SnAl2Mg3Te8 (space group P-4, #81) (carriers: electrons) was studied in HSE06, where its electron mass in HSE06, in the lightest direction equals 0.27 mₑ, its electron mass in HSE06, in the heaviest direction equals 0.28 mₑ, its assured density-of-states mass of the electrons in HSE06 equals 0.25 mₑ, its complexity factor of the electrons in HSE06 equals 1, its assured complexity factor of the electrons in HSE06 equals 0.9 and its least vertical distance from the electrons' band to the next, near its edge, in HSE06 equals 1.14 eV.